Calculated properties

When chemical (antisite) disorder in CuAl (No. 12) (direction-averaged, atomic motion neglected, long-range order 0.90, ordered limit 1, random limit 0) is calculated with r2SCAN + Kubo-Greenwood on PBEsol geometries (remark: not checked against measurements; over 15% unsure, as the sampled cells differ), the residual electrical resistivity is 11.3 uOhm cm.

We ran PBEsol + Kubo-Greenwood on randomly distributed W vacancies in tungsten silicide (WSi₂) (No. 139) (W-site fraction 17%, overall site fraction 5.8/100, no phonons, direction-averaged) (remark: not checked against measurements; the cells have too few levels near the Fermi level for a sure extrapolation; the true value may be far higher, owing to localization; the host has few or slow carriers, so it may be off severalfold) and found that its residual electrical resistivity is 666 uOhm cm and its concentration-normalised residual resistivity of the defects is 110 μΩ cm per % of sites.

When randomly placed interstitial O atoms in Al3Ti (I4/mmm) (D022 structure, 12.0 per 100 lattice sites, atoms at rest, averaged over directions) is calculated with PBEsol + Kubo-Greenwood (remark: not checked against measurements), the residual electrical resistivity is 180 uOhm cm and the concentration-normalised residual resistivity of the defects is 15 μΩ cm per % of sites.

We ran r2SCAN + Kubo-Greenwood on PBEsol geometries on silicon atoms randomly occupying cobalt lattice sites in cobalt metal (Co) (No. 194) (concentration of 6.2 per 100 lattice sites, magnetic moments initialized parallel, no lattice vibrations, isotropic average, spin-up and spin-down channels conducting in parallel) (remark: not checked against measurements; spin mixing could raise it; this functional tends to overestimate metals' moments) and found that its residual electrical resistivity is 30.0 uOhm cm and its concentration-normalised residual resistivity of the defects is 4.8 μΩ cm per % of sites.

When hydrogen atoms randomly occupying nitrogen lattice sites in titanium(III) nitride (TiN) (No. 225) (N-site fraction 24%, overall site fraction 12.0/100, no phonons, direction-averaged) is calculated with PBEsol + Kubo-Greenwood (remark: not checked against measurements), the residual electrical resistivity is 142 uOhm cm and the concentration-normalised residual resistivity of the defects is 12 μΩ cm per % of sites.

When silicon atoms randomly occupying rhodium lattice sites in Rh₂Si (No. 62) (Rh-site fraction 9%, overall site fraction 6.2/100, no phonons, direction-averaged) is calculated with LDA + Kubo-Greenwood on PBEsol geometries (remark: not checked against measurements; the perfect host distorts too), the residual electrical resistivity is 162 uOhm cm and the concentration-normalised residual resistivity of the defects is 26 μΩ cm per % of sites.

We ran r2SCAN + Kubo-Greenwood on PBEsol geometries on O atoms dispersed at random in the lattice interstices of titanium disilicide (TiSi₂) (No. 63) (6.1 defects per 100 lattice sites, static lattice, directionally averaged) (remark: not checked against measurements) and found that its residual electrical resistivity is 146 uOhm cm and its concentration-normalised residual resistivity of the defects is 24 μΩ cm per % of sites.